First-principles data

When AlGaN2 (space group #8) (-2.4% (100) biaxial strain) is calculated with GGA-PBE, the calculated E_gap is 2.92 eV.

We ran LDA on a sheet of C (+0.5% biaxial strain in its plane) and found that its calculated E_gap is 0.00 eV.

When AlGaIn4Sb6 (space group #156) is calculated with PBE0 (remark: doubtful: the step to a band edge, which was taken from another method's bands, may not hold here), the calculated E_gap is 0.70 eV.

When Hf4CSb4 (space group #139) is calculated with SCAN, the calculated E_gap is 0.00 eV.

We ran PBE0@PBE on Zn2Cd3MgTe6 (space group #156) ((0001) in-plane biaxial strain of +2%, no out-of-plane cell relaxation) and found that its calculated E_gap is 2.35 eV.

We ran PBE0@PBE on GeSi7C8 (space group #156) (uniaxial strain ε = -1% along [0001]) and found that its calculated E_gap is 3.59 eV.

When double perovskite NbScBa2O6 (space group #225) is calculated with PBEsol0, the calculated E_gap is 4.97 eV.

We ran r²SCAN on Mo3TaS5Se3 (space group #6) (uniaxial strain ε = +1.5% along [001]) and found that its calculated E_gap is 0.00 eV.

We ran rSCAN on L10 NiZn (space group P4/mmm) (-2.4% biaxial strain in the (001) plane) and found that its calculated E_gap is 0.00 eV.

When MoReS2Se2 (space group P-6m2) (+1% uniaxial strain along [1-100], other dimensions held) is calculated with optB88-vdW, the calculated E_gap is 0.00 eV.

When MoO2Se (space group #123) is calculated with revTPSS, the calculated E_gap is 0.00 eV.

We ran LDA on InScAl2N4 (space group #10) (uniaxial strain ε = +2.4% along [001]) and found that its calculated E_gap is 1.66 eV.